SevenNet-l3i5 (machine-learned potential) gives YSeO<sub>3</sub>F in P2<sub>1</sub>/c a formation energy from the elements of -2.4 eV/atom. MS2 predicts that Ca<sub>2</sub>HfZr<sub>3</sub>Ir<sub>4</sub> in C222 (remark: doubtful: it includes the strain energy of another functional's geometry) has a formation energy from the elements of -0.6 eV/atom. SevenNet-l3i5 (machine-learned potential) predicts that monoclinic Hg2 S1 Se1 Te6 Zn6 in Cm, No. 8 has a formation energy from the elements of -0.4 eV/atom. r²SCAN predicts that Cd<sub>2</sub>SeTe in I-42d has a formation energy from the elements of -0.7 eV/atom. r²SCAN predicts that MgTe in P4<sub>2</sub>/mnm has a formation energy from the elements of -1.0 eV/atom. In the lab, MgTe (phase not stated) shows a formation enthalpy of -50 kcal/mol (298 K). HSE gives Sr<sub>3</sub>Lu<sub>4</sub>O<sub>9</sub> in R32 a formation energy from the elements of -3.3 eV/atom. r²SCAN gives MgYPt4Al2 in R-3m a formation energy from the elements of -1.1 eV/atom. r²SCAN gives Cu<sub>4</sub>MnTe<sub>4</sub> in I-42m (remark: doubtful: it includes the strain energy of another functional's geometry) a formation energy from the elements of -0.2 eV/atom. GGA-PBEsol predicts that HfTa<sub>2</sub>Nb<sub>2</sub> in R-3m has a formation energy from the elements of 0.0 eV/atom. GGA-PBEsol gives V<sub>4</sub>InAlC<sub>2</sub> in P-6m2 a formation energy from the elements of -0.5 eV/atom. MS-B86bl predicts that Zr6AlAs2 in P-62m has a formation energy from the elements of -0.8 eV/atom. PET-OMat-S (machine-learned potential) predicts that HfNb<sub>2</sub>P in Cmcm has a formation energy from the elements of -0.8 eV/atom.